## interstitial O in amorphous InGaZnO4 of low density (5.24 g/cm³), at a site where it rests at charge 0 as a peroxide ion, with O bonded to Zn at 1.96 Å, Zn at 2.10 Å, In at 2.23 Å, and O bonded to Zn at 2.01 Å, In at 2.32 Å, Fermi level at the conduction band minimum, against ½O2
HISS results
remark: a learned potential made the glass; not checked against measurements, and a related check on crystals missed; one site in one model
formation energy (charge 0): 0.79 eV
formation energy (charge -2): -1.80 eV

## gas-phase dissociation ZnCl2(py)⁺ → ZnCl(py) + Cl⁺, py: pyridine
ωB97M-V//ωB97X-D3(BJ) results
remark: not checked against measurements
dissociation energy at 0 K: 8.21 eV